First-principles data

Crystal & System & Method & Remark & Layer-averaged reaction energy per molecule [eV] & Reaction energy of putting back the most weakly held molecule [eV] \\
\hline
amorphous HfO$_2$ film surface with an areal OH density of 6.7/nm² & full inhibitor layer of imidazole (bound by imidazole + OH* → C3H3N2* + H2O), 1.19 nm² surface unit cell, packing density 3.3 molecules/nm² & r2SCAN+rVV10 & this method missed its lab check on layers' densities and losses; one patch of a glass that a learned potential made; the full layer is unfavourable at 200 °C and 100 Pa & 0.24 & 0.49 \\
amorphous Al$_2$O$_3$ film surface with an areal OH density of 7.2/nm² & full inhibitor layer of tris(dimethylamino)(methyl)silane (bound by SiMe(NMe2)3 + H* → SiC5H15N2* + C2H7N), 1.11 nm² surface unit cell, packing density 1.8 molecules/nm² & rev-vdW-DF2//r2SCAN+rVV10 & r2SCAN+rVV10 missed its lab check on layers' densities and losses; one patch of a glass that a learned potential made; the full layer is bonded otherwise than a lone molecule; the slab has a lower form & -1.31 & -1.25 \\
clean (110) surface of tungsten & full inhibitor layer of p-toluidine (bound by toluidine → C7H8N* + ½ H2), 1.48 nm² surface unit cell, packing density 2.0 molecules/nm² & r2SCAN+rVV10 & this method missed its lab check on layers' densities and losses & -3.04 & -2.05 \\
clean (111) surface of copper & full inhibitor layer of FC6H4NH2 (bound by FC6H4NH2 → C6H5NF* + ½ H2), 1.48 nm² surface unit cell, packing density 5.4 molecules/nm² & RPBE//r2SCAN+rVV10 & r2SCAN+rVV10 missed its lab check on layers' densities and losses; the full layer is unfavourable at 200 °C and 100 Pa & 1.55 & 2.85 \\
amorphous TiO$_2$ film surface with an areal OH density of 4.1/nm² & full inhibitor layer of 3-hexyne (bound by hexyne + H* → C6H11*), 1.46 nm² surface unit cell, packing density 2.7 molecules/nm² & ωB97M-V//r2SCAN+rVV10 & r2SCAN+rVV10 missed its lab check on layers' densities and losses; one patch of a glass that a learned potential made; sensitive to the site & -1.64 & -1.47 \\
amorphous Si3N4 with 4.3 NH2 and 4.3 NH per nm² & full inhibitor layer of iodoethane (bound by EtI + H* → C2H5* + HI), 1.16 nm² cell, 5.2 molecules per nm² & ωB97M-V//r2SCAN+rVV10 & r2SCAN+rVV10 missed its lab check on layers' densities and losses; one patch of a glass that a learned potential made; the full layer is unfavourable at 200 °C and 100 Pa; the slab has a lower form; this layer may not form & 0.15 & 0.30 \\
bare Mo(110) & full inhibitor layer of N,N-dimethylaniline (bound by PhNMe2 → C8H10N* + ½ H2), 1.54 nm² cell, 2.0 molecules per nm² & r2SCAN+rVV10 & this method missed its lab check on layers' densities and losses & -3.11 & -2.73 \\
bare Ru(0001) & full inhibitor layer of 1-hexene (bound by BuCHCH2 → C6H11* + ½ H2), 1.57 nm² cell, 4.4 molecules per nm² & optB88-vdW//r2SCAN+rVV10 & r2SCAN+rVV10 missed its lab check on layers' densities and losses; the full layer's count is a toss-up & -1.27 & -1.23 \\